{"formula": "V2CrTe6", "sg": "C2/m", "xc": "r2SCAN+rVV10", "E_f [eV atom⁻¹]": -0.40}
{"formula": "AgCu2Sn4", "sg": "R-3m, No. 166", "xc": "hybrid DFT (HSE06)", "E_f [eV atom⁻¹]": 0.04}